Computed values

L12 ZrPt₃ by r2SCAN+D3(BJ) -> ΔEf -1.12 eV per atom [experiment: ZrPt3 (P63/mmc): formation enthalpy = -552 kJ/mol (298 K)]
Mn₄PdPtNi₆ in C2/m by r2SCAN -> ΔEf -0.26 eV per atom
ordered Hf₀.₅Ti₀.₅B₂ in I-4m2 by r2SCAN -> ΔEf -1.03 eV per atom
Sc₄Ni₄Ga₃Si in P2/m by HSE06 -> ΔEf -0.67 eV per atom